{"compound": "CaSc2In9", "space_group": "P4/mmm", "system": "neutral antisite Ca on the Sc sublattice, 24 atoms per supercell, pure elements as reference", "method": "PET-OMAD-S (machine-learned potential)", "energy of formation [eV]": 0.04}
{"compound": "Y6BS5", "space_group": "C2/m", "system": "neutral S vacancy defect (site 1 of 3), 36 atoms per supercell, pure elements as reference", "method": "DFT (r2SCAN)", "energy of formation [eV]": 4.83}
{"compound": "MnB2TiO6", "space_group": "R-3", "system": "neutral interstitial H, 40 atoms per supercell, pure elements as reference", "method": "LAK", "remark": "doubtful: it includes the strain energy of another functional's geometry", "energy of formation [eV]": 1.53}
{"compound": "FeCo2PtNi4", "space_group": "Pmmm", "system": "neutral Ni vacancy defect (next to 4 Co, 4 Fe and 4 Ni), 32 atoms per supercell, pure elements as reference", "method": "optB86b-vdW", "remark": "doubtful: it includes the strain energy of another functional's geometry", "energy of formation [eV]": 2.12}
{"compound": "Au4Ga3Sn3", "space_group": "P3m1", "system": "neutral Sn vacancy defect (site 3 of 3), 40 atoms per supercell, pure elements as reference", "method": "DFT (r2SCAN)", "remark": "doubtful", "energy of formation [eV]": 0.65}
{"compound": "Zr10Ga6N", "space_group": "P-31m", "system": "neutral Zr vacancy (site 3 of 3), 34-atom cell, from the pure elements", "method": "DFT-PBEsol", "energy of formation [eV]": 3.82}
{"compound": "MgCdZn2O4", "space_group": "Cmmm", "system": "neutral antisite Mg on the Cd sublattice, 32 atoms per supercell, pure elements as reference", "method": "hybrid DFT (HSE06)", "remark": "doubtful: it includes the strain energy of another functional's geometry", "energy of formation [eV]": -3.73}
{"compound": "In3N2As", "space_group": "Cm", "system": "neutral As vacancy defect (site 1 of 2), 36 atoms per supercell, pure elements as reference", "method": "DFT (r2SCAN)", "energy of formation [eV]": 1.35}
{"compound": "TaTi2Sn2Se10", "space_group": "P3m1", "system": "neutral Se-on-Sn antisite (site 2 of 2), 45-atom cell, from the pure elements", "method": "optB88-vdW", "remark": "doubtful: it includes the strain energy of another functional's geometry", "energy of formation [eV]": 0.95}
{"compound": "ZrTaCo4", "space_group": "F-43m", "system": "neutral antisite Ta on the Zr sublattice, 24 atoms per supercell, pure elements as reference", "method": "MS0", "remark": "doubtful: it includes the strain energy of another functional's geometry", "energy of formation [eV]": 0.32}
{"compound": "Ta6MoC7", "space_group": "C2/m", "system": "neutral Ta vacancy defect (site 1 of 3), 42 atoms per supercell, pure elements as reference", "method": "PET-OMat-S (machine-learned potential)", "energy of formation [eV]": 3.25}
{"compound": "ScCuIn", "space_group": "P63/mmc", "system": "neutral Sc self-interstitial, 36 atoms per supercell, pure elements as reference", "method": "r2SCAN+SOC", "remark": "doubtful: it includes the strain energy of another functional's geometry", "energy of formation [eV]": 1.33}
{"compound": "ZrPt5Zn4", "space_group": "P4/mmm", "system": "neutral Zn vacancy defect (site 1 of 2), 40 atoms per supercell, pure elements as reference", "method": "GAM", "remark": "doubtful: it includes the strain energy of another functional's geometry", "energy of formation [eV]": 1.85}
{"compound": "Y6As3TeS2", "space_group": "C2/m", "system": "neutral antisite Te on the As sublattice (site 1 of 2), 36 atoms per supercell, pure elements as reference", "method": "DFT (r2SCAN)", "energy of formation [eV]": 1.27}
{"compound": "InGa6P7", "space_group": "P1", "system": "neutral P vacancy defect (site 3 of 4), 28 atoms per supercell, pure elements as reference", "method": "DFT (LDA)", "remark": "doubtful: it includes the strain energy of another functional's geometry", "energy of formation [eV]": 3.76}
{"compound": "Pb6SnSe7", "space_group": "C2/m", "system": "neutral antisite Pb on the Se sublattice (site 2 of 4), 42 atoms per supercell, pure elements as reference", "method": "hybrid DFT (HSE06)", "remark": "doubtful: it includes the strain energy of another functional's geometry", "energy of formation [eV]": 3.19}